First-principles data

r2SCAN+rVV10 predicts that a Cl atom (in Cl3Si; bonded to Si, and to Zn of the surface) of the adsorbed product of the step SiCl3* → SiCl2* + Cl* (earlier: Si2Cl6 dissociates at its bond to SiCl3; SiCl3 = trichlorosilyl) on clean wz-ZnO(10-10) surface (coverage 0.75 per nm²) (remark: the product may have lower forms) has a bond distance R(Cl–Si) of 2.18 Å, a distance from adsorbate Cl to the bonded surface Zn atom of 2.40 Å and a vertical offset Δz from the highest non-H atom of the pre-adsorption surface of 2.2 Å. r2SCAN+rVV10 gives a Cl atom (in Cl3Si; bonded to Si; one of 2 alike) of reacted SiCl4 (split into Cl3Si (on C and Si) and Cl (on Si)) on bare 4H-SiC(11-20) (coverage 0.93 per nm²) (remark: other products may be lower) a bond distance R(Cl–Si) of 2.02 Å and a vertical offset Δz from the highest non-H atom of the pre-adsorption surface of 3.3 Å.